HfO2 [Pca21, orthorhombic], Si-O pair (Si(Hf)–O(i)), charge -2, at a 3-fold site of O, C1 symmetry, local vibrational mode: the highest of 3 found about its light atoms, mainly a stretch of Si-O by DFT (r2SCAN) (remark: its lab check passed, but had no case like this) => harmonic wavenumber 858 cm-1, harmonic wavenumber (³⁰Si in place of ²⁸Si at the defect's Si) 852 cm-1, harmonic wavenumber (¹⁸O in place of ¹⁶O at the defect's O) 839 cm-1
clean (110) surface of molybdenum, band of the antisymmetric C-H stretch of CH3 bonded to three Mo (one mode per cell) at the reacting site after the step AlMe2(OiPr) → AlMe(OiPr)* + Me*, 1.1 nm² supercell by DFT (PBEsol) (remark: such values missed their lab check in r2SCAN+rVV10; the product may have lower forms) => harmonic wavenumber 2646 cm-1
α-cristobalite SiO2(101) with 4.9 single silanols per nm², band of the skeletal bend at C bonded to three C and Hf (mixed with the C-C stretch of CH3 bonded to C; the higher in wavenumber of 2 such; 2 modes per cell) at the reacting site after the step O-H* + Hf(MeCp)2Me(OMe) → O-Hf(MeCp)Me(OMe)* + MeCpH, 1.6 nm² cell by rev-vdW-DF2 (remark: such values missed their lab check in r2SCAN+rVV10; the product may have lower forms) => harmonic wavenumber (intensity-weighted mean) 621 cm-1
clean Si(001)-(2×1) surface, band of the antisymmetric deformation of SnH3 bonded to Ge (2 modes per cell) at the reacting site after the step SnH4(g) → SnH3* + H* (at neighbouring atoms of two dimers in one row (bare Ge and bare Ge)), 2.4 nm² supercell by DFT (PBEsol) (remark: the product may have lower forms) => harmonic wavenumber (intensity-weighted mean) 681 cm-1
(0001)-oriented β-Si3N4 with 6.0 NH2 and 6.0 NH surface species per nm², loss peak (mostly the scissor of NH2 bonded to Si) in the infrared difference spectrum (after less before, reacting groups only, field normal to the surface, 20 cm-1 line width) of the step Ru(chd)(CO)3 → Ru(chd)(CO)2* + CO (chd = 1,3-cyclohexadiene), 1.5 nm² supercell by r2SCAN+rVV10 (remark: such values missed their lab check in r2SCAN+rVV10; the product may have lower forms) => harmonic wavenumber 1535 cm-1
Ge, N-O pair (N(Ge)–O(i)), at the measured lattice, charge +1, Cs symmetry, local vibrational mode: the 3rd highest of 5, shared by the defect's O and N by DFT (PBEsol) => harmonic wavenumber (64-site cell, one k-point) 407 cm-1
hydroxyl-covered (0001) face of alpha-Al2O3 with 15.3 bridged OH groups/nm², band of the O-H stretch of hydrogen-bonded OH bonded to two Al and Hf (2 modes per cell) at the reacting site after the step O-H* + HfBr4 → O-HfBr3* + HBr, 1.4 nm² supercell by DFT (PBEsol) (remark: such values missed their lab check in r2SCAN+rVV10; the product may have lower forms) => harmonic wavenumber (intensity-weighted mean) 3157 cm-1
clean (0001) surface of ruthenium, band of the bend of SiH bonded to three Ru (mixed with the wag of H bonded to Ru and Si; antisymmetric stretch of H bonded to Ru and Si; the 3rd highest in wavenumber of 3 such; one mode per cell) at the reacting site before the step Cl* + SiH3* → SiH3Cl (earlier: SiH3Cl dissociates at its bond to Cl), 1.0 nm² supercell by rev-vdW-DF2 (remark: such values missed their lab check in r2SCAN+rVV10) => harmonic wavenumber 476 cm-1